DFT results

ion-pair production in the gas phase (e + BH(PH<sub>3</sub>) → B(PH<sub>3</sub>)⁺ + H⁻ + e) by r2SCAN-D4//ωB97X-D3(BJ) (remark: not checked against measurements) → 0 K thermochemical threshold energy 10.64 eV
reaction HCOCl(g) + e⁻ → CHCl⁻(g) + O(g) by ωB97M-V//ωB97X-D3(BJ) (remark: not checked against measurements) → 0 K thermochemical threshold energy 6.56 eV
the gas-phase ion-pair formation e⁻ + SiF2(NH3) → SiF2⁻ + NH3⁺ + e⁻ by r2SCAN-D4//ωB97X-D3(BJ) (remark: not checked against measurements) → 0 K thermochemical threshold energy 10.17 eV
gas-phase dissociative ionization e⁻ + MoCpH(CO)3 → MoH(CO)3⁺ + Cp + 2 e⁻ by PBE0-D3(BJ)//ωB97X-D3(BJ) (remark: not checked against measurements) → 0 K thermochemical threshold energy 12.17 eV
gas-phase DI channel e⁻ + CaCl<sub>2</sub> → 2e⁻ + CaCl⁺ + Cl by CCSD(T)//ωB97X-D3(BJ) (remark: not checked against measurements) → 0 K thermochemical threshold energy 10.98 eV
the gas-phase dissociative ionization e⁻ + SiF3(acac) → SiF2(acac) + F⁺ + 2 e⁻, acac: acetylacetonato by PBE0-D3(BJ)//ωB97X-D3(BJ) (remark: not checked against measurements) → 0 K thermochemical threshold energy 22.30 eV
gas-phase ion-pair formation e⁻ + Zr(NEtMe)2 → Zr(NEtMe)⁻ + NEtMe⁺ (rearranged) + e⁻ by r2SCAN-D4//ωB97X-D3(BJ) (remark: not checked against measurements; a ground state's spin is unsure) → 0 K thermochemical threshold energy 8.60 eV
the gas-phase dissociative ionization e⁻ + TiOBr → TiBr + O⁺ + 2 e⁻ by CCSD(T)//ωB97X-D3(BJ) (remark: not checked against measurements; a large triples correction) → 0 K thermochemical threshold energy 20.77 eV
IrF<sub>2</sub>⁻ + NH<sub>2</sub>⁺ ion-pair channel of gas-phase IrF<sub>2</sub>(NH<sub>2</sub>) under electron impact by ωB97M-V//ωB97X-D3(BJ) (remark: not checked against measurements) → 0 K thermochemical threshold energy 11.06 eV
Cl⁺ fragment ion production via e⁻ + WHCl → WH + Cl⁺ + 2e⁻ in the gas phase by CCSD(T)//ωB97X-D3(BJ) (remark: not checked against measurements) → 0 K thermochemical threshold energy 17.20 eV
gas-phase ion-pair formation e⁻ + GeMe3(OtBu) → GeMe3⁺ + OtBu⁻ + e⁻ by ωB97M-V//ωB97X-D3(BJ) (remark: not checked against measurements) → 0 K thermochemical threshold energy 8.48 eV
reaction SiClI<sub>2</sub>(g) + e⁻ → SiClI⁻(g) + I(g) by r2SCAN-D4//ωB97X-D3(BJ) (remark: not checked against measurements) → 0 K thermochemical threshold energy 0.11 eV
gas-phase dissociative ionization e⁻ + SiMeI2 → SiMeI + I⁺ + 2 e⁻ by CCSD(T)//ωB97X-D3(BJ) (remark: not checked against measurements) → 0 K thermochemical threshold energy 12.09 eV
the gas-phase dissociative ionization e⁻ + HNsBu2 → CH3CH2CH(CH3)NH + CH3CHCH2CH3⁺ + 2 e⁻, parent molecule: di-sec-butylamine by PBE0-D3(BJ)//ωB97X-D3(BJ) → 0 K thermochemical threshold energy 10.44 eV
dissociative (e,2e) reaction of gas-phase AgCl yielding Ag⁺ and atomic Cl by CCSD(T)//ωB97X-D3(BJ) (remark: not checked against measurements) → 0 K thermochemical threshold energy 10.68 eV
gas-phase dissociative ionization e⁻ + Si(iBu)F2 → Si(iBu)F + F⁺ + 2 e⁻ by B2GP-PLYP-D3(BJ)//ωB97X-D3(BJ) (remark: not checked against measurements) → 0 K thermochemical threshold energy 22.57 eV
gas-phase dissociative ionization e⁻ + Ru(EtCp)(dmpd) → Ru(dmpd) + EtCp⁺ + 2 e⁻, dmpd: 2,4-dimethylpentadienyl by r2SCAN-D4//ωB97X-D3(BJ) (remark: not checked against measurements; a ground state's spin is unsure) → 0 K thermochemical threshold energy 12.96 eV
reaction CrCl<sub>2</sub>(g) + e⁻ → CrCl⁻(g) + Cl(g) by B2GP-PLYP-D3(BJ)//ωB97X-D3(BJ) (remark: not checked against measurements; a ground state's spin is unsure) → 0 K thermochemical threshold energy 2.69 eV
gas-phase dissociative electron attachment e⁻ + TeCl(NMe2) → Te(NMe2) + Cl⁻ by r2SCAN-D4//ωB97X-D3(BJ) (remark: not checked against measurements) → 0 K thermochemical threshold energy -0.84 eV
formation of the Mo(CF<sub>3</sub>)F<sub>4</sub>⁺/F⁻ ion pair (cation rearranged) in electron collisions with free Mo(CF<sub>3</sub>)F<sub>5</sub> molecules by ωB97M-V//ωB97X-D3(BJ) (remark: not checked against measurements) → 0 K thermochemical threshold energy 9.05 eV
gas-phase dissociative ionization e⁻ + SiF2(OtBu) → SiF2⁺ + OtBu + 2 e⁻ by PBE0-D3(BJ)//ωB97X-D3(BJ) (remark: not checked against measurements) → 0 K thermochemical threshold energy 13.57 eV
gas-phase ion-pair formation e⁻ + Zr(MeCp)2Me → Zr(MeCp)2⁺ + CH3⁻ + e⁻ by B2GP-PLYP-D3(BJ)//ωB97X-D3(BJ) (remark: not checked against measurements) → 0 K thermochemical threshold energy 8.04 eV
gas-phase dissociative ionization e⁻ + AlCl(SMe) → AlCl + SMe⁺ + 2 e⁻ by r2SCAN-D4//ωB97X-D3(BJ) (remark: not checked against measurements) → 0 K thermochemical threshold energy 11.11 eV
the gas-phase dissociative ionization e⁻ + AlMe2(PH3) → AlMe2⁺ + PH3 + 2 e⁻ by r2SCAN-D4//ωB97X-D3(BJ) (remark: not checked against measurements) → 0 K thermochemical threshold energy 6.78 eV